| crystal | symmetry | system | method | remark | surface energy [J/m²] |
|---|---|---|---|---|---|
| Y2AgGaO5 | P31m | (10-10)-oriented surface | DFT (r2SCAN) | - | 1.03 |
| Mg2SnSiN4 | Pc | (100)-oriented surface | DFT (r2SCAN) | - | 1.92 |
| SrZr2CN2 | P-3m1 | (0001)-oriented surface | DFT (r2SCAN) | - | 1.54 |
| Mg10Sb2Te7 | R-3m | (11-20) surface | r²SCAN+rVV10 | - | 0.58 |
| Rb3VO4 | Pnma | (310)-oriented surface | DFT (r2SCAN) | - | 0.37 |
| Li2PbTe2 | P-3m1 | (01-12)-oriented surface | DFT (r2SCAN) | - | 0.29 |
| Hf2Zr5B4N4 | P63/mmc | (0001) surface | DFT (r2SCAN) | - | 2.44 |
| AgCo2O4 | P2/m | (11-3)-oriented surface | DFT (r2SCAN) | - | 0.76 |
| C49O | R3m | (02-21)-oriented surface | DFT (r2SCAN) | may be polar | 3.86 |
| BeB10C4 | C2 | (110)-oriented surface | DFT (r2SCAN) | may be polar | 2.42 |
| Sc3WRe5 | Imma | (011)-oriented surface | DFT (r2SCAN) | - | 2.85 |
| BeSi2B2 | P6_3mc | (0001)-oriented surface | DFT (r2SCAN) | may be polar | 1.67 |
| RbLaO(CO3) | P-6m2 | (11-20)-oriented surface | DFT (r2SCAN) | - | 0.52 |
| Sm2Ge2O7 | Fd-3m | (211)-oriented surface | DFT (r2SCAN) | - | 1.73 |
| SrHfO3 | Pnma | (101) surface | DFT (r2SCAN) | - | 1.33 |
| Cu5Sn6Sb2 | R-3m | (0001) surface | r²SCAN+rVV10 | - | 0.48 |
| La2Y3Ge3 | P6_3/mcm | (0001)-oriented surface | DFT (r2SCAN) | - | 0.92 |
| SrSc8Mg23 | P4/mmm | (001) surface | DFT (r2SCAN) | - | 0.92 |
| Hf4ReMnIr2 | R-3m | (01-15)-oriented surface, no spin | DFT (r2SCAN) | - | 2.83 |
| Cd2HfO4 | P4_122 | (100)-oriented surface | DFT (r2SCAN) | - | 1.13 |
| Li24CuZn7P4 | P3m1 | (0001)-oriented surface | DFT-PBEsol | - | 0.63 |
| LiWO2 | P-1 | (001)-oriented surface | DFT (r2SCAN) | may be polar | 1.11 |
| MgPt2Sn3 | Pn-3m | (221) surface | DFT (r2SCAN) | - | 0.94 |
| LiSr2TaO5 | Imma | (101) surface | DFT (r2SCAN) | - | 0.94 |